Computed values

r²SCAN+rVV10 gives the (001) surface of RbLa(SeO3)2 (space group C2/c, no. 15) an IP of 6.77 eV. r²SCAN+U predicts that the (131) surface of Li5Ni2Fe5O12 (space group P2/m) has an IP of 5.01 eV. r²SCAN+U predicts that the (010) surface of NdMg2FeO6 (space group Pc) (remark: 4f levels left out) has an IP of 6.36 eV. r2SCAN predicts that the (121) surface of YInS3 (space group Pnma, no. 62) has an IP of 6.25 eV. r2SCAN predicts that the (0001) surface of Al2CS (space group R-3m) has an IP of 6.10 eV. r2SCAN gives the (112) surface of Magnéli phase tetravanadium heptoxide an IP of 5.19 eV. r2SCAN gives the (001) surface of Cs2MgH4 (space group I4/mmm, no. 139) an IP of 3.00 eV. r2SCAN predicts that the (01-15) surface of Ba2CaB6O12 (space group R-3, no. 148) has an IP of 5.86 eV. r²SCAN+rVV10 gives the (100) surface of CuScSe2 (space group Pnma) an IP of 5.67 eV. r²SCAN+rVV10 predicts that the (210) surface of ordered Hg0.2Cd0.8S (space group I-4, no. 82) has an IP of 6.13 eV. r2SCAN gives the (100) surface of Sn5S6 (space group P-1, no. 2) an IP of 5.29 eV. r2SCAN predicts that the (20-1) surface of LiCaFeN2 (space group C2/m) has an IP of 3.10 eV. r2SCAN gives the (001) surface of CaAg2GeSe4 (space group P-42m, no. 111) an IP of 5.37 eV. r2SCAN predicts that the (100) surface of Mg2O(SO4) (space group C2/m) has an IP of 6.60 eV. r2SCAN gives the (01-11) surface of ordered Ba0.5Sr0.5CaSiO4 (space group P-3, no. 147) an IP of 4.27 eV. r²SCAN+U gives the (101) surface of CsBa2Cr2F11 (space group I4/mmm, no. 139) an IP of 5.53 eV. r²SCAN+rVV10 gives the (0001) surface of AlGeTe (space group R-3m, no. 166) an IP of 5.02 eV. r2SCAN gives the (001) surface of kyanite (Al2SiO5) (space group P-1, no. 2) an IP of 7.46 eV. r2SCAN gives the (100) surface of MgBe2Se3 (space group Cmc21, no. 36) an IP of 6.67 eV. r2SCAN predicts that the (11-20) surface of ZnAlPSe (space group R3m) has an IP of 5.98 eV. r2SCAN gives the (11-20) surface of LiAgI2 (space group P3m1, no. 156) an IP of 6.21 eV. r2SCAN gives the (10-1) surface of TiSn9O20 (space group C2/m, no. 12) an IP of 7.68 eV. r2SCAN gives the (100) surface of CuSbTe (space group Pbcn, no. 60) an IP of 4.40 eV. r2SCAN predicts that the (101) surface of Ra3Bi2O6 (space group I4/mmm) has an IP of 2.97 eV.